* CoRuWTe6 (P21): r2SCAN+rVV10 (remark: the magnetic order is undecided) largest atomic magnetic moment 1.26 μ_B, saturation magnetization 0.00 T, absolute DOS spin polarization at EF 0.00 %, energetic preference for ferromagnetism over the lowest-lying alternative ordering 0.0 meV per magnetic atom
* LiCa12Ni5Al2O24 (R32): r2SCAN (remark: the magnetic order is undecided) largest atomic magnetic moment 1.76 μ_B, saturation magnetization 0.12 T, absolute DOS spin polarization at EF 100 %, energetic preference for ferromagnetism over the lowest-lying alternative ordering 1 meV per magnetic atom
* Mn8AsSe7 (P-6m2, No. 187): PBEsol largest atomic magnetic moment 3.58 μ_B, saturation magnetization 0.00 T, absolute DOS spin polarization at EF 0.00 %, energetic preference for ferromagnetism over the lowest-lying alternative ordering -147 meV per magnetic atom
* VMo2N4 (Pm): r2SCAN largest atomic magnetic moment 0.74 μ_B, saturation magnetization 0.00 T, absolute DOS spin polarization at EF 0.00 %, energetic preference for ferromagnetism over the lowest-lying alternative ordering -48.1 meV per magnetic atom
* Fe2Ru3Al (P4/mmm, No. 123): r2SCAN largest atomic magnetic moment 3.13 μ_B, saturation magnetization 0.00 T, absolute DOS spin polarization at EF 0.00 %, energetic preference for ferromagnetism over the lowest-lying alternative ordering -13 meV per magnetic atom
* CaMn4Al6Si2 (Immm): r2SCAN largest atomic magnetic moment 2.72 μ_B, saturation magnetization 0.00 T, absolute DOS spin polarization at EF 0.00 %, energetic preference for ferromagnetism over the lowest-lying alternative ordering -6 meV per magnetic atom
* LuIrO4 (P21/c, No. 14): r2SCAN largest atomic magnetic moment 0.72 μ_B, saturation magnetization 0.00 T, absolute DOS spin polarization at EF 0.00 %, energetic preference for ferromagnetism over the lowest-lying alternative ordering -21 meV per magnetic atom
* Ca3ZnCoO6 (R-3c, No. 167): r2SCAN+U largest atomic magnetic moment 0.96 μ_B, saturation magnetization 0.00 T, energetic preference for ferromagnetism over the lowest-lying alternative ordering -1 meV per magnetic atom
* Sr2Co2N3 (Pmmm, No. 47): r2SCAN (remark: the magnetic order is undecided) largest atomic magnetic moment 1.39 μ_B, saturation magnetization 0.00 T, absolute DOS spin polarization at EF 0.00 %, energetic preference for ferromagnetism over the lowest-lying alternative ordering -205.3 meV per magnetic atom
* Ni23P6 (Fm-3m, No. 225): PBEsol largest atomic magnetic moment 0.55 μ_B, saturation magnetization 0.00 T, absolute DOS spin polarization at EF 0.00 %, energetic preference for ferromagnetism over the lowest-lying alternative ordering -5 meV per magnetic atom
* HfNi3B2 (P6/mmm, No. 191): r2SCAN largest atomic magnetic moment 0.24 μ_B, saturation magnetization 0.21 T, absolute DOS spin polarization at EF 19 %, energetic preference for ferromagnetism over the lowest-lying alternative ordering 10 meV per magnetic atom
* Ni7Fe22O40 (P2, No. 3): r2SCAN+U largest atomic magnetic moment 3.98 μ_B, saturation magnetization 0.38 T, energetic preference for ferromagnetism over the lowest-lying alternative ordering -214 meV per magnetic atom
* Nb3Fe3C (Fd-3m, No. 227): r2SCAN largest atomic magnetic moment 2.67 μ_B, saturation magnetization 0.75 T, absolute DOS spin polarization at EF 41 %, energetic preference for ferromagnetism over the lowest-lying alternative ordering 161 meV per magnetic atom
* Fe2(P2O7)Cl2 (C2, No. 5): r2SCAN largest atomic magnetic moment 3.76 μ_B, saturation magnetization 0.00 T, energetic preference for ferromagnetism over the lowest-lying alternative ordering -18 meV per magnetic atom
* NbCrPt5 (Pm, No. 6): r2SCAN largest atomic magnetic moment 3.04 μ_B, saturation magnetization 0.00 T, absolute DOS spin polarization at EF 0.00 %, energetic preference for ferromagnetism over the lowest-lying alternative ordering -289 meV per magnetic atom
* ZrV2O5 (P21/c): HSE06 largest atomic magnetic moment 1.48 μ_B, saturation magnetization 0.00 T, energetic preference for ferromagnetism over the lowest-lying alternative ordering -18 meV per magnetic atom